Calculated properties

We ran r2SCAN on a neutral Al-on-In antisite in In4Ga3AlSe8 in P-42m (32-atom cell, from the pure elements) and found that its E$_{form}$ is 0.68 eV.

We ran PBEsol on orthorhombic K4 Na2 P1 Sb1 in Amm2 and found that its lattice constant a is 10.55 Å, its unit-cell edge length b is 5.401 Å, its c is 9.350 Å, its density ρ is 2.214 g/cm³, its mean nearest-neighbor separation is 3.244 Å and its mean interatomic distance between antimony and its 3 nearest neighbouring atoms is 3.117 Å.

When a neutral Cr vacancy in tetragonal chromium cobalt arsenide CrCo$_5$As in P4/mmm (28-atom host supercell) is calculated with PBEsol (remark: doubtful), the density of electronic states g(E) within roughly 0.4 eV on either side of the Fermi level is 1.168 states/eV per atom, the spin polarisation near the Fermi level is -45.86 %, the net spin magnetisation per cell is 11.88 μB and the highest spin moment of any atom is 1.080 μB.

We ran optB88-vdW on a thin (010)-oriented layer of intermetallic CaPtGa$_2$ (~10 Å thick, outermost Ca replaced by Ba) (remark: doubtful) and found that its density of electronic states g(E) within roughly 0.2 eV on either side of the Fermi level is 0.555 states/eV per atom.

We ran PET-OMAD-S (machine-learned potential) on orthorhombic calcium nitride CaN$_6$ in Fddd and found that its G$_{Hill}$ is 21.44 GPa, its Young's modulus E in the Hill approximation is 55.79 GPa, its ν$_H$ is 0.301, its longitudinal sound velocity v$_l$ (polycrystalline) is 5.760 km/s, its S-wave velocity of the polycrystalline material is 3.071 km/s and its elastic Debye temperature θ$_D$ is 434.9 K.

When hexagonal hafnium chromium phosphide HfCrP in P$\bar{6}$2m is calculated with r2SCAN (remark: doubtful: it includes the strain energy of another functional's geometry), the E$_{form}$ is -0.89 eV per atom.

When monoclinic Mo1 S8 Sn1 V1 W1 in Cm is calculated with HSEsol, the magnetic moment is 0.09 μ_B/atom.

When orthorhombic Ag2 Ge1 S2 Se1(100) in Cmc2$_1$ (17.7 Å thick film) is calculated with HSE06, the computed band-gap energy is 1.80 eV.

We ran PBEsol on a Sn dopant on a P site (site 6 of 7) in rhombohedral Al3 As1 In5 P7 in R3m (1/28 substitution) (remark: doubtful: the moment doesn't fit the electron count, so bands are partly filled on this k-mesh) and found that its net spin magnetisation per cell is 0.556 μB and its highest spin moment of any atom is 0.103 μB.

We ran r2SCAN on tetragonal hafnium iron silicide Hf$_4$FeSi(101) in P4/mcc (6.1 Å thick film) and found that its density of electronic states g(E) within roughly 0.2 eV on either side of the Fermi level is 1.012 states/eV per atom.

We ran PBEsol on a neutral native Ba interstitial in orthorhombic intermetallic Ba$_5$Ag$_3$ in Fmmm (32-atom host supercell) and found that its density of electronic states g(E) within roughly 0.4 eV on either side of the Fermi level is 0.984 states/eV per atom.

When a Pt dopant on a Pd site (site 1 of 5) in orthorhombic intermetallic Pd$_7$Ag$_5$ in Pmm2 (1/21 substitution) is calculated with r2SCAN+SOC (remark: doubtful: it includes the strain energy of another functional's geometry), the substitution energy is 0.11 eV.

We ran v2-sregTM on tetragonal intermetallic AuAg$_8$(110) in I4/mmm (12.2 Å thick film) and found that its density of electronic states g(E) within roughly 0.2 eV on either side of the Fermi level is 0.306 states/eV per atom.

We ran r2SCAN on La2AuSb4 in P-4m2 and found that its density of electronic states g(E) within roughly 0.4 eV on either side of the Fermi level is 0.428 states/eV per atom.

We ran B1WC on a Mo dopant on a vanadium site in cubic potassium vanadium chloride KVCl$_6$ in F$\bar{4}$3m (1/4 substitution) (remark: doubtful) and found that its computed widest gap in the density of states around E$_F$ is 0.803 eV and its computed HOMO-LUMO energy gap ΔE$_{HL}$ is 0.803 eV.

When trigonal cesium bismuth fluoride Cs$_2$BiF$_6$(10$\bar{1}$0) in P$\bar{3}$m1 (11.2 Å thick film) is calculated with PBEsol, the WF is 5.19 eV.

When MnRhTe in F-43m is calculated with PET-OMat-S (machine-learned potential), the longitudinal sound velocity v$_l$ (polycrystalline) is 4.306 km/s, the S-wave velocity of the polycrystalline material is 2.010 km/s and the elastic Debye temperature θ$_D$ is 250.0 K.

We ran PBEsol on tetragonal intermetallic MnFeAl$_2$(100) in I$\bar{4}$m2 (7.2 Å thick film) and found that its magnetic moment is 1.29 μ_B/atom.

We ran PBEsol on Cs2AuH5 in I4mm (remark: without LO-TO splitting) and found that its highest-frequency Γ mode without LO–TO splitting is 2040 cm-1.

When neutral antisite Au on the Ga sublattice (4-fold site) in orthorhombic intermetallic CaAuZnGa$_2$ in Imm2 (25-atom host supercell) is calculated with r2SCAN, the average outward relaxation of the first-neighbor shell around the defect is 0.096 Å and the maximum change in position of a host atom is 0.110 Å.

We ran r2SCAN on a neutral Ga vacancy (5-fold site) in rhombohedral magnesium gallium oxide Mg$_3$Ga$_2$O$_6$ in R3m (supercell size: 33 atoms, reference: pure elements) and found that its E$_{form}$ is 9.42 eV.

We ran r2SCAN on orthorhombic Mg1 O4 Si1 Zn1 in Imma and found that its atomic volume is 9.8 Å3/atom.

We ran HSE06 on a neutral Mg vacancy (site 1 of 3) in monoclinic magnesium cadmium mercury sulfide Mg$_3$Cd$_2$HgS$_6$ in Cm (supercell size: 36 atoms, reference: pure elements) (remark: doubtful: it includes the strain energy of another functional's geometry) and found that its E$_{form}$ is 6.92 eV.

We ran PET-MAD-S 1.6 (machine-learned potential) on tetragonal intermetallic AgIn$_8$ in I4/mmm and found that its compression modulus is 45 GPa.

We ran PET-MAD-S 1.6 (machine-learned potential) on a neutral Nb vacancy (site 2 of 2) in trigonal hafnium tantalum niobium nitride HfTa$_3$Nb$_2$N$_6$ in P3m1 (supercell size: 48 atoms, reference: pure elements) and found that its E$_{form}$ is 1.64 eV.

We ran PBEsol+D3 on a Ga dopant on a Si site in monoclinic C1 N4 Si1 Sr2 in C2/m (1/4 substitution) and found that its net spin magnetisation per cell is 1 μB and its highest spin moment of any atom is 0.337 μB.

We ran PBE0-1/3 on Va_Co⁰ in WCoCa2O6 in P2_1/c (40-atom cell) (remark: doubtful: the run may have ended in a false, metastable or unconverged electronic or spin state) and found that its computed widest gap in the density of states around E$_F$ is 1.816 eV, its computed HOMO-LUMO energy gap ΔE$_{HL}$ is 0.000 eV and its highest spin moment of any atom is 3.247 μB.

When monoclinic As1 Ba2 N1 Zn1 in P2$_1$/m is calculated with HSE06, the E$_{form}$ is -0.82 eV per atom.

We ran HSE06 on the (100) surface of ZrRhCuSi2 in I-4m2 (5.6 Å film) and found that its WF is 4.41 eV.

When an isolated sheet of monoclinic Bi5 Sb1 Se3 Te6 in Cm (1 ML) is calculated with r2SCAN+D4 (remark: doubtful: it includes the strain energy of another functional's geometry), the E$_{form}$ is -0.26 eV per atom.

We ran r2SCAN on Sb substituting for Si in MgCu2SiS4 in I-42m (1 in 4) and found that its lattice constant a is 5.425 Å, its c is 10.45 Å, its doped-site bond distance d$_{avg}$, averaged over the 4 nearest neighbours is 2.516 Å and its per-atom volume change ΔV/V$_0$ is 3.499 %.

When B substituting for C (site 1 of 2) in Mo2C in P-31m (1 in 9) is calculated with SevenNet-l3i5 (machine-learned potential), the substitution energy is -0.37 eV.